(0001) surface of LaF3, ligand transfer F* + GaCl3 → Cl* + GaFCl2, which hands Cl to a top La atom (originally bonded to 9 F), lateral cell area of 1.33 nm²
functional: r2SCAN+rVV10
Cl-La distance at the transition state (a bond that the reaction forms): 2.78 Å
Ga-F distance at the transition state (a bond that the reaction forms): 1.86 Å
Ga-Cl distance at the transition state (a bond that the reaction breaks): 3.13 Å
lower bound on the transition state's imaginary frequency: 56 cm-1